Computed values

crystal & system & theory & remark & result \\
\hline
SiO₂ with an amorphous structure & one CO molecule & transition-state theory on rev-vdW-DF2 on r2SCAN+rVV10 geometries & not checked against measurements; a learned potential made the glass; uncertain by an order of magnitude or more; a real film may be far more permeable & log₁₀[P/(mol m⁻¹ s⁻¹ Pa⁻¹)] for the dilute gas at 25 °C, 5-cell median -30.5; log₁₀[P/(mol m⁻¹ s⁻¹ Pa⁻¹)] for the dilute gas at 200 °C, 5-cell median -25.0; log₁₀[P/(mol m⁻¹ s⁻¹ Pa⁻¹)] for the dilute gas at 400 °C, 5-cell median -22.1; log₁₀[P/(mol m⁻¹ s⁻¹ Pa⁻¹)] for the dilute gas at 900 °C, 5-cell median -19.1 \\
porous organosilicate glass (SiCOH) with a CH3:Si ratio of 2:3 (Si₂₇C₁₈O₄₅H₅₄ model) & one H2 molecule, at the bottleneck of one simulation cell, centered 1.94 Å from the nearest atom of the unperturbed glass, shortest guest–host contact H···H 2.32 Å & transition-state theory on r2SCAN+rVV10 & not checked against measurements; the glass is a bond-switching model; may be far too high, as there is hardly a barrier; one of the path's saddles is unconfirmed, so the barrier may be too low; uncertain by an order of magnitude or more; a real film may be far more permeable & log_10 of the 25 °C dilute-gas permeability through that cell, expressed in mol s⁻¹ m⁻¹ Pa⁻¹ -13.1; log_10 of the 200 °C dilute-gas permeability through that cell, expressed in mol s⁻¹ m⁻¹ Pa⁻¹ -12.7; log_10 of the 400 °C dilute-gas permeability through that cell, expressed in mol s⁻¹ m⁻¹ Pa⁻¹ -12.4 \\